First-principles data

mBEEF run on ZrPt2SSe5 (space group P3m1) (remark: doubtful: it includes the strain energy of another functional's geometry) finished: formation energy = -0.76 eV per atom
r2SCAN run on Hf5Ga2B3 (space group R-3m) finished: formation energy = -0.50 eV per atom